Computed values

r²SCAN gives Ta2W5 (C2/m) a G-modulus of 121 GPa and a Young's modulus of 317 GPa.
r²SCAN gives orthorhombic AlSi<sub>4</sub>C<sub>4</sub>N (No. 36) a G-modulus of 183 GPa and a Young's modulus of 432 GPa.
r²SCAN gives trigonal RhPtSb<sub>2</sub> (No. 164) a G-modulus of 46 GPa and a Young's modulus of 125 GPa.
r²SCAN predicts that hexagonal Mg<sub>4</sub>Zr<sub>5</sub> (No. 186) has a G-modulus of 23 GPa and a Young's modulus of 63 GPa.